| crystal | symmetry | theory | lowest Γ-point phonon frequency excluding acoustic modes (imaginary reported as negative) [cm^-1] |
|---|---|---|---|
| cubic ZrIrNiAl | F4̄3m | GGA-PBEsol | 111.6 |
| AuGaSe2 | Pna21 | SevenNet-0+D3(BJ) (machine-learned potential) | -25.67 |
| TiNbSi4 | C2/m | GGA-PBEsol | 143.7 |
| rhombohedral In₂Al₃P₃Sb₂ | R3m | PET-OMAD-S (machine-learned potential) | 31.78 |
| YAuSi | Pnma | GGA-PBEsol | 49.18 |
| tetragonal Hf₄Ru₃Ir | I4/mmm | GGA-PBEsol | 93.19 |
| monoclinic Sc₂Hf₂N₃ | C2/m | MACE-MPA-0 (machine-learned potential) | 110.9 |
| monoclinic In₂BiO₅ | C2/c | MACE-MPA-0 (machine-learned potential) | 74.40 |
| Sr3PdP4 | Immm | GGA-PBEsol | 79.15 |
| rhombohedral KBiSeTe | R3m | PET-OMAD-S (machine-learned potential) | 69.62 |
| Cs2SbOF5 | I4mm | SevenNet-0 (machine-learned potential) | 12.54 |
| CoPdNi3 | Cm | EAM (force field) | 120.3 |
| monoclinic Nb₂W₈Mo | C2/m | GGA-PBEsol | 108.5 |
| orthorhombic Rb₂PdO₂ | Cmc2₁ | GGA-PBEsol | 18.70 |
| rhombohedral Y₄PdCu₂Zn | R3̄m | SevenNet-l3i5 (machine-learned potential) | 39.74 |
| monoclinic Sr₂GeNAs | P2₁/m | PET-MAD-S 1.6 (machine-learned potential) | 72.90 |
| hexagonal MgScPt | P6̄2m | PET-OMat-S (machine-learned potential) | 64.95 |
| cubic NbVMo₂ | Fm3̄m | GGA-PBEsol | 206.8 |
| tetragonal CsNaHgTe₂ | I4̄m2 | GGA-PBEsol | 43.89 |
| tetragonal La₂Ni₂Ga | P4/mbm | PET-OMat-S (machine-learned potential) | 30.94 |
| monoclinic Hg₂Zn₂S₃Se | Cm | GGA-PBEsol | 23.66 |
| cubic CoNiZnGe | F4̄3m | GGA-PBEsol | 165.6 |
| orthorhombic KPbF₂Br | Cmcm | GGA-PBEsol | 46.52 |
| tetragonal Cs₂AgAuCl₂Br₄ | I4/mmm | PET-OMat-S+D3(BJ) (machine-learned potential) | 15.73 |